HSE03 gives trigonal SnTaHfSe6 (space group P3m1, #156) a DOS near EF (about ±0.2 eV) of 0.250 states/eV per atom.

In experiments on CrSi (P213), the Young's modulus is 269.78 GPa. r²SCAN gives B20 chromium monosilicide a DOS near EF (about ±0.2 eV) of 0.969 states/eV per atom, an arithmetic mean of the Voigt and Reuss shear moduli of 135.1 GPa, a Young's modulus E in the Hill approximation of 337.7 GPa, a stiffness matrix element C11 of 413.1 GPa, a stiffness matrix element C12 of 131.0 GPa and a stiffness matrix element C44 of 131.2 GPa.

r2SCAN+SOC predicts that hexagonal Cu3BaB2 (space group P6/mmm, #191) has a DOS near EF (about ±0.2 eV) of 0.373 states/eV per atom.

LDA gives NiAs-type CuSn (space group P6_3/mmc, #194) (+1% biaxial strain in the (0001) plane) a DOS near EF (about ±0.2 eV) of 0.334 states/eV per atom and a mean Fermi speed of 11.66 10⁵ m/s.